Computed values

Within r²SCAN+rVV10, a surface O atom (bonded to 3 Ru, and to Ru of the adsorbate; 0.1 Å above the adsorbate-free surface's top heavy atom) beside intact adsorbed (benzene)(1,3-cyclohexadiene)ruthenium on Ru(0001) slab with an ordered (2×2) overlayer of O adatoms in threefold hcp positions (¼ monolayer) (coverage 0.99 per nm²) (remark: partly dissociated, with a bond stretched by over 18%; at best metastable, as a reacted form is lower) is found to have a shortest O–Ru bond of 2.00 Å, a maximum O–Ru bond length of 2.09 Å and a d(O–Ru_ads) of 2.38 Å.

Within harmonic transition-state theory on rev-vdW-DF2, Co(CO)3(NO)* → Co(CO)2(NO)* + CO* on the Al/Co-terminated CoAl(110) surface with 14.3 preadsorbed Al atoms/nm² (0.91 nm² cell) (remark: this method missed its lab check on clean surfaces' barriers; the surface itself rearranges; the layer rearranges into a lower form than its reference; an adsorbed state may be short-lived; only an estimate, as no saddle converged; may be too fast, as any rise to the separated fragments isn't counted) is found to have a log10 of the forward rate coefficient in s⁻¹ at 200 °C of 8.8, a log10 of the forward rate coefficient in s⁻¹ at 300 °C of 9.6 and a log10 of the forward rate coefficient in s⁻¹ at 400 °C of 10.1.

An O atom (bonded to 1 In, 2 Ga and 1 Zn; 3.33 Å from the defect) at an O vacancy with one H 4.2 Å away (charge -1; as H on metal; the missing O was bonded to 2 In, 1 Ga and 1 Zn; the metals nearest to the vacant site are In at 1.6 Å, In at 2.0 Å, Zn at 2.2 Å, Ga at 3.3 Å and Ga at 3.4 Å) in amorphous InGaZnO4 was studied in HSE06 on r²SCAN geometries (remark: such values missed their lab check; a learned potential made the glass; metals trap two of the electrons, and in HSE06 such forms are almost never as stable as charge +1), where its nuclear quadrupole coupling constant C_Q of ¹⁷O equals 3.24 MHz.

An O atom (bonded to 2 In and 1 Zn; 3.44 Å from the defect) at an O vacancy with one H 2.5 Å away (charge -1; as H on metal; the missing O was bonded to 3 In and 1 Ga; the metals nearest to the vacant site are Ga at 1.6 Å, In at 2.1 Å, In at 2.2 Å, In at 2.4 Å and In at 3.6 Å) in amorphous In-Ga-Zn oxide (In:Ga:Zn = 10:1:1) was studied in LAK on r²SCAN geometries (remark: such values missed their lab check; a learned potential made the glass; the structure isn't a minimum in HSE06; metals trap two of the electrons, and in HSE06 such forms are almost never as stable as charge +1), where its nuclear quadrupole coupling constant C_Q of ¹⁷O equals 3.36 MHz.

A complex of lithium at the magnesium position and a magnesium monovacancy (Li_{Mg}–V_{Mg}) in magnesium oxide (charge -1, spin 1, about C2v symmetry, nucleus: Mg with 6 O at 2.03 to 2.15 Å, 2.1 Å from the atom with the most spin, mean of 2 alike) was studied in DD-PBE0 on HSE06 geometries, where its CQ(²⁵Mg) equals -2.64 MHz and its Voronoi spin population of the atom equals -0.005 electrons.

Within DFT-r2SCAN, a Ga atom (bonded to 5 O; to 4 O without the defect; 3.98 Å from the defect) at an O vacancy holding one H (charge -1; as H on metal; the missing O was bonded to 2 In, 1 Ga and 1 Zn; nearest metals Zn at 1.8 Å, Ga at 2.0 Å, In at 2.2 Å, In at 2.6 Å and In at 3.3 Å) in a-In–Ga–Zn–O with cation ratio In:Ga:Zn = 3:2:1 (remark: not checked against measurements; a learned potential made the glass; it may ionize in a larger cell; metals trap two of the electrons, and in HSE06 such forms are almost never as stable as charge +1; includes a lasting rearrangement of the glass; without the cell's charged background, about 0.2 eV higher per unit of positive charge; with the core hole its sign may differ) is found to have an initial-state Ga 1s core-level binding energy shift relative to the Ga average in the defect-free film of 0.32 eV and a Ga 1s binding energy shift in the initial-state approximation, relative to the same atom without the defect of 0.11 eV.

Within ωB97X-D3(BJ), the transition state of the gas-phase protolysis Ir(hfac)(CO)2 + HI → IrI(CO)2 + Hhfac (singlet path, step 2 of 2; Hhfac: hexafluoroacetylacetone (enol), hfac: hexafluoroacetylacetonate) is found to have an Ir–O distance (bond broken in the reaction) of 2.02 Å, an Ir-O MBO (bond broken on reaction) of 0.50, a H–I distance (bond broken in the reaction) of 3.12 Å, a H-I MBO (bond broken on reaction) of 0.05, an Ir-I internuclear distance for the bond formed in going from reactants to products of 2.59 Å and an Ir-I Mayer bond order (bond formed by the reaction) of 0.83.

An N atom (in C6H7N; bonded to 2 H and C, and to Zn of the surface; donating an H bond to S) of reacted aniline (bonded to the surface, from which H2S came loose) on zinc-blende ZnS(110) with one H2S per outermost Zn, two thirds intact and one third as SH + H (coverage 0.82 per nm²) was studied in PBEsol ΔSCF on r²SCAN+rVV10 geometries (remark: not checked against measurements; the surface is metastable, as it has a lower form; other products may be lower), where its N 1s CLS vs. N bonded to 2 H and C in gaseous benzenamine equals -0.62 eV.